Calculated properties

crystal, symmetry, system, method, remark, result
SrMgAlSi3, P3m1, -, HSE06, -, DOS near E_F (about ±0.4 eV) 0.293 states/eV per atom
tetragonal intermetallic MgHfAl2, P4/mmm, -, AM05, -, DOS near E_F (about ±0.4 eV) 0.346 states/eV per atom
hexagonal hafnium molybdenum nitride (Hf5MoN6), P-6m2, -, r2SCAN, -, DOS near E_F (about ±0.4 eV) 0.380 states/eV per atom
monoclinic intermetallic CuIn, C2/m, "Pb_In (next to 6 Cu and 6 In), 1 in 15", SCAN+rVV10, -, DOS near E_F (about ±0.4 eV) 0.254 states/eV per atom
Ta4GaGeC2, Amm2, -, r2SCAN, -, DOS near E_F (about ±0.4 eV) 0.368 states/eV per atom
monoclinic intermetallic Pd4Cu3Sn2, C2/m, -, HSE06, -, DOS near E_F (about ±0.4 eV) 0.241 states/eV per atom
Ca4AuZn, P4/mmm, "neutral Au vacancy, 24-atom cell", TM, -, DOS near E_F (about ±0.4 eV) 0.845 states/eV per atom
monoclinic intermetallic Zr3Ni8Al, Cm, "neutral V_Zr (next to 3 Al, 12 Ni and 1 Zr), 36-atom cell", PBEsol, -, DOS near E_F (about ±0.4 eV) 0.791 states/eV per atom
Sc2SbTe, P4/mmm, "Se substituting for Te, 1 in 8", r2SCAN, -, DOS near E_F (about ±0.4 eV) 0.480 states/eV per atom
hexagonal intermetallic Zr3Rh2AuAl3, P-62m, "neutral N_i, 27-atom cell", r2SCAN+SOC, "doubtful: the average over energy may be far from the value at the Fermi level itself, and can even change the other way", DOS near E_F (about ±0.4 eV) 0.375 states/eV per atom
monoclinic InAl2NAs2, Cm, "O_N, 1 in 6", r2SCAN+rVV10, -, DOS near E_F (about ±0.4 eV) 0.102 states/eV per atom
tetragonal Pt3Al, P4/mbm, -, HSE06, -, DOS near E_F (about ±0.4 eV) 0.379 states/eV per atom
tetragonal yttrium scandium zirconium antimonide (YSc2ZrSb2), I4mm, "neutral V_Sb (next to 4 Sc, 4 Y and 1 Zr), 30-atom cell", TM, -, DOS near E_F (about ±0.4 eV) 1.081 states/eV per atom
hexagonal MoSi2C3, P6_3mc, -, LAK, -, DOS near E_F (about ±0.4 eV) 0.282 states/eV per atom
tetragonal Zr2Pd2Cu2GaAl, P-4m2, "neutral V_Cu, 32-atom cell", optPBE-vdW, -, DOS near E_F (about ±0.4 eV) 0.472 states/eV per atom
cubic intermetallic ZrRh2Cu, Fm-3m, "neutral Zr_Cu, 32-atom cell", PBEsol, -, DOS near E_F (about ±0.4 eV) 0.483 states/eV per atom
trigonal intermetallic Sc3AgZn8, P3m1, -, r2SCAN+SOC, -, DOS near E_F (about ±0.4 eV) 0.529 states/eV per atom
orthorhombic strontium rhodium boride (SrRh2B2), Fddd, "Ba_Sr, 1 in 8", PBEsol, -, DOS near E_F (about ±0.4 eV) 0.245 states/eV per atom
hexagonal barium copper phosphide (Ba2Cu6P3), P-62m, "Ca_Ba, 1 in 6", r2SCAN, -, DOS near E_F (about ±0.4 eV) 0.203 states/eV per atom
monoclinic intermetallic ZrAg5, C2/m, "Cu_Ag (next to 12 Ag), 1 in 30", HSE06, -, DOS near E_F (about ±0.4 eV) 0.378 states/eV per atom
monoclinic intermetallic Mn3Al9Ga, Cc, far pair, r2SCAN, -, DOS near E_F (about ±0.4 eV) 0.394 states/eV per atom; spin polarization around the Fermi energy -14.29 %; total magnetic moment per cell 10.76 μB; largest local spin magnetic moment μ_spin 2.165 μB; pairwise interaction energy ΔE_int (positive = repulsive) 0.008 eV
tetragonal intermetallic Ni3CuAl2, P4/mmm, "neutral Ni_Cu, 24-atom cell", WC, "doubtful: the average over energy may be far from the value at the Fermi level itself, and can even change the other way", DOS near E_F (about ±0.4 eV) 0.578 states/eV per atom
tetragonal ytterbium ruthenium phosphide (YbRu2P2), I4/mmm, "neutral V_Yb, 25-atom cell", rMS-RPBEl, doubtful, DOS near E_F (about ±0.4 eV) 0.381 states/eV per atom
α-TiAu, -, "Na_Ti, 25% Na", PBEsol, -, DOS near E_F (about ±0.4 eV) 1.064 states/eV per atom